compound  case  theory  remark  result
aqueous cleavage of the B-O bond of [B(OH)2F-OSiH3]⁻ (a cluster model of borosilicate glass) by H3PO4  with 3 extra water molecules treated explicitly, 1 mol L⁻¹ etchant, via a dissociative pathway  PBE0-D3(BJ)/SMD//B3LYP-D4  this method missed its lab check  Gibbs free energy of the reactant complex relative to the separated reactants at 25 °C -9.6 kJ/mol; Gibbs energy of the first transition state relative to the separated reactants (B-O breaks and H transfer, 25 °C) 26.9 kJ/mol; ΔG(separated reactants → intermediate) for bond cleavage without replacement at 25 °C -10.0 kJ/mol; Gibbs free energy of TS2 (B–O bond formation) relative to the separated reactants at 25 °C 20.6 kJ/mol; Gibbs free energy of the product complex relative to the separated reactants at 25 °C -7.0 kJ/mol
F⁻ attack on Ge(OH)3-Cl in water with cleavage of the Ge–Cl bond  with 3 extra explicit water molecules and 1 M etchant, via an associative route  DLPNO-CCSD(T)/CBS//B3LYP-D4 plus ωB97M-V/SMD solvation  this method missed its lab check  Gibbs free energy of the reactant complex relative to the separated reactants at 25 °C 14.0 kJ/mol; free energy of the Ge–F bond-forming transition state TS1 relative to the isolated reactants at 25 °C 28.7 kJ/mol; G(adduct intermediate) − G(separated reactants) at 25 °C -7.9 kJ/mol; Gibbs free energy of TS2 (Ge–Cl bond cleavage) relative to the separated reactants at 25 °C -2.3 kJ/mol; Gibbs free energy of the product complex relative to the separated reactants at 25 °C -19.9 kJ/mol
the aqueous oxidation of the Si-Si bond of Si(OH)3-SiH3 (a cluster model of silicon) by H2O2  6 further explicit waters, etchant at 1 mol/L, multistep oxidation  ωB97M-V/SMD//B3LYP-D4  this method missed its lab check  Gibbs free energy of the reactant complex relative to the separated reactants at 25 °C 14.5 kJ/mol; G(adduct intermediate) − G(separated reactants) at 25 °C 68.2 kJ/mol; relative Gibbs energy of TS2 at 25 °C (forming Si–O, breaking Si–Si and O–O, 2 H transfers, separated reactants = 0) 94.5 kJ/mol; Gibbs free energy of the product complex relative to the separated reactants at 25 °C -537.9 kJ/mol
aqueous-phase attack of the HF2⁻ ion that cleaves the Si–N bond of Si(NHSiH3)3-NH2 (a cluster representing silicon nitride)  with 3 extra explicit water molecules and 1 M etchant, via an associative route  ωB97M-V/SMD//B3LYP-D4  this method missed its lab check  Gibbs free energy of the reactant complex relative to the separated reactants at 25 °C 18.0 kJ/mol; free energy of the Si–F bond-forming transition state TS1 relative to the isolated reactants at 25 °C 34.3 kJ/mol; G(adduct intermediate) − G(separated reactants) at 25 °C -34.6 kJ/mol; Gibbs free energy of TS2 (Si–N bond cleavage) relative to the separated reactants at 25 °C -8.4 kJ/mol; Gibbs free energy of the product complex relative to the separated reactants at 25 °C -54.4 kJ/mol
Si–C bond-breaking reaction of Si(OH)3-C(SiH3)3 (a cluster modeling SiC or SiCO) with HF2⁻ in water  with 3 extra explicit water molecules and 1 M etchant, via an associative route  r²SCAN-D4/SMD//B3LYP-D4  this method missed its lab check  Gibbs free energy of the reactant complex relative to the separated reactants at 25 °C -3.6 kJ/mol; free energy of the Si–F bond-forming transition state TS1 relative to the isolated reactants at 25 °C 53.7 kJ/mol; relative free energy ΔG of the adduct IM1 at 25 °C (separated reactants taken as zero) 27.1 kJ/mol; Gibbs energy of the second transition state relative to the separated reactants (Si-C breaks, 25 °C) 69.9 kJ/mol; G(INT2) − G(separated reactants) at 25 °C (bond broken, new group on the center) 37.1 kJ/mol; Gibbs free energy of the product complex relative to the separated reactants at 25 °C -87.8 kJ/mol
the aqueous cleavage of the Si-Si bond of Si(SiH3)(CH3)(OH)-SiH3 (a cluster model of silicon with carbon) by OH⁻  3 further explicit waters, etchant at 1 mol/L, associative path  LC-ωPBE-D3(BJ)/SMD//B3LYP-D4  this method missed its lab check  Gibbs free energy of the reactant complex relative to the separated reactants at 25 °C -5.5 kJ/mol; Gibbs free energy of the first transition state (Si-O bond formation and H transfer) relative to the separated reactants at 25 °C 48.1 kJ/mol; relative free energy ΔG of the adduct IM1 at 25 °C (separated reactants taken as zero) 40.1 kJ/mol; ΔG(TS2, Si–Si cleavage) vs. separated reactants at 25 °C 65.1 kJ/mol; G(INT2) − G(separated reactants) at 25 °C (bond broken, new group on the center) 11.5 kJ/mol; Gibbs free energy of TS3 (H transfer) relative to the separated reactants at 25 °C 14.3 kJ/mol
F⁻-induced Si–N bond scission in Si(NH2)3-N(SiH3)2 (a cluster representing silicon nitride) in water  with 3 extra explicit water molecules and 1 M etchant, via an associative route  ωB97M-V/C-PCM//B3LYP-D4  this method missed its lab check  Gibbs free energy of the reactant complex relative to the separated reactants at 25 °C 34.6 kJ/mol; free energy of the Si–F bond-forming transition state TS1 relative to the isolated reactants at 25 °C 56.4 kJ/mol; G(adduct intermediate) − G(separated reactants) at 25 °C 49.2 kJ/mol; Gibbs free energy of TS2 (Si–N bond cleavage) relative to the separated reactants at 25 °C 86.9 kJ/mol; Gibbs free energy of the product complex relative to the separated reactants at 25 °C 17.4 kJ/mol
Si–N bond cleavage by H2O in the hydrogen-rich nitride or polysilazane cluster model SiH(NH2)2-NHSiH3 in aqueous solution  3 additional explicit water molecules, pure water, associative mechanism  PBE0-D3(BJ)/SMD//B3LYP-D4  this method missed its lab check  Gibbs free energy of the reactant complex relative to the separated reactants at 25 °C 5.8 kJ/mol; free energy of the Si–O bond-forming transition state TS1 relative to the isolated reactants at 25 °C 67.4 kJ/mol; relative free energy ΔG of the adduct IM1 at 25 °C (separated reactants taken as zero) -16.5 kJ/mol; G_rel of the 2nd TS (H transfer, 25 °C, reference: reactants at infinite separation) 13.4 kJ/mol; G_rel of intermediate 2 (adduct, 25 °C, reference: reactants at infinite separation) 16.5 kJ/mol; relative Gibbs energy of intermediate 3 (adduct, 25 °C, separated reactants = 0) 3.8 kJ/mol